First-principles data

According to BEEF-vdW on rescaled rev-vdW-DF2 geometries, Mo substituting for one Ru atom at a depth of 4.2 Å in Ru(0001) (remark: the same calculation in rev-vdW-DF2 missed its lab check on pure metals) has a formation energy of substitutional Mo on the Ru site (referenced to the elemental solids) of -0.22 eV.

At the r2SCAN+rVV10 on rescaled rev-vdW-DF2 geometries level, In substituting for one Ta atom at a depth of 4.6 Å in Ta(110) (remark: the same calculation in rev-vdW-DF2 missed its lab check on pure metals) shows an E$_{form}$(In_Ta) with respect to InH$_3$(g) − 3/2 H$_2$(g) and solid Ta of -2.08 eV.

According to r2SCAN+rVV10 on rescaled rev-vdW-DF2 geometries, C in place of one N atom 0.8 Å below the N-terminated ε-TaN(10-11) surface (remark: the same calculation in rev-vdW-DF2 missed its lab check on pure metals) has a substitution energy (C taken from gaseous CH4 minus 2 H2, N returned to gaseous NH3 minus 3/2 H2) of 2.27 eV.

At the r2SCAN+rVV10 on rescaled rev-vdW-DF2 geometries level, the Ru_Ni defect 5.0 Å beneath the Ni/Si-terminated (010) surface of NiSi (axes b < a < c) (remark: the same calculation in rev-vdW-DF2 missed its lab check on pure metals) shows a Ru_Ni defect formation energy (μ_Ru from solid Ru, μ_Ni from ferromagnetic bulk Ni) of 0.06 eV.

At the r2SCAN+rVV10 on rescaled rev-vdW-DF2 geometries level, As in place of one Ir atom in the top plane of the Ir(100) surface (As relaxes off the site) (remark: the same calculation in rev-vdW-DF2 missed its lab check on pure metals; the real surface reconstructs, unlike this one) shows an E$_{form}$(As_Ir) with respect to AsH$_3$(g) − 3/2 H$_2$(g) and solid Ir of -2.44 eV and a ΔE$_{seg}$ (this site minus the equivalent site at 3.8 Å depth) of -3.43 eV.

At the RPBE on rescaled rev-vdW-DF2 geometries level, Mg substituting for one Al atom at a depth of 2.4 Å in Al(111) (remark: the same calculation in rev-vdW-DF2 missed its lab check on pure metals) shows a formation energy of substitutional Mg on the Al site (referenced to the elemental solids) of 0.15 eV and a ΔE$_{seg}$ (this site minus the equivalent site at 4.7 Å depth) of 0.03 eV.

At the BEEF-vdW on rescaled rev-vdW-DF2 geometries level, arsenic incorporated at one Si lattice site 1.5 Å beneath the IrSi(011) surface (Si-terminated) (axes b < a < c) (remark: the same calculation in rev-vdW-DF2 missed its lab check on pure metals) shows an E$_{form}$(As_Si) with respect to AsH$_3$(g) − 3/2 H$_2$(g) and solid Si of 0.26 eV.

At the rev-vdW-DF2 level, one nickel atom incorporated on the scandium sublattice of Al$_3$Sc at 4.9 Å below the Al/Sc-terminated (111) face (remark: this method missed its lab check on pure metals) shows a substitution energy relative to bulk Sc and ferromagnetic bulk Ni of 1.93 eV.

According to BEEF-vdW on rescaled rev-vdW-DF2 geometries, one N atom replacing one Si atom 3.1 Å under the Si-terminated (111) face of TiSi$_2$ in the C54 structure (axes a < b < c, N relaxes off the site) (remark: the same calculation in rev-vdW-DF2 missed its lab check on pure metals; the clean surface is partly reconstructed; a host atom moved far off its site) has an E$_{form}$(N_Si) with respect to NH$_3$(g) − 3/2 H$_2$(g) and solid Si of 2.46 eV.

According to r2SCAN+rVV10 on rescaled rev-vdW-DF2 geometries, one Sb dopant at a first-layer Rh lattice site of the Rh(111) slab (remark: the same calculation in rev-vdW-DF2 missed its lab check on pure metals; the slab may have a lower magnetic state) has an E$_{form}$(Sb_Rh) with respect to SbH$_3$(g) − 3/2 H$_2$(g) and solid Rh of -3.51 eV and a ΔE$_{seg}$ (this site minus the equivalent site at 4.3 Å depth) of -1.74 eV.

According to rev-vdW-DF2, As in place of one Mo atom 0.1 Å below the Mo/Si-terminated tetragonal MoSi2(110) surface (As relaxes off the site) (remark: this method missed its lab check on pure metals; metastable, as the impurity lies lower away from the site) has an E$_{form}$(As_Mo) with respect to AsH$_3$(g) − 3/2 H$_2$(g) and solid Mo of 0.17 eV and a ΔE$_{seg}$ (this site minus the equivalent site at 4.6 Å depth) of -3.94 eV.

According to RPBE on rescaled rev-vdW-DF2 geometries, Ag substituting for one W atom at a depth of 2.2 Å in W(110) (remark: the same calculation in rev-vdW-DF2 missed its lab check on pure metals) has a formation energy of substitutional Ag on the W site (referenced to the elemental solids) of 2.51 eV and a ΔE$_{seg}$ (this site minus the equivalent site at 4.4 Å depth) of 0.01 eV.